r2SCAN gives monoclinic Fr₂Rb₃F₆ (space group C2/m, No. 12) a net magnetic moment μ of 0.09 μB/atom.

r2SCAN predicts that cubic Cu₆PaO₈Cl (space group Fm3̄m, No. 225) has a net magnetic moment μ of 0.00 μB/atom.

r2SCAN+rVV10 gives monoclinic K₂BiNpS₄ (space group P2/m, No. 10) a net magnetic moment μ of 0.00 μB/atom.

r2SCAN+U+rVV10 gives triclinic AgCu₅Cl₁₂ (space group P1̄, No. 2) a net magnetic moment μ of 0.00 μB/atom.

r2SCAN gives Rb2YbNb2O7 (space group I4/mmm) a net magnetic moment μ of 0.02 μB/atom.

r2SCAN gives tetragonal V₂CrB₂ (space group P4/mbm, No. 127) a net magnetic moment μ of 0.03 μB/atom.

r2SCAN+rVV10 predicts that rhombohedral K₄LiPa₃S₈ (space group R3̄m, No. 166) has a net magnetic moment μ of 0.25 μB/atom.

r2SCAN predicts that CaTaAs2 (space group R-3m) has a net magnetic moment μ of 0.00 μB/atom.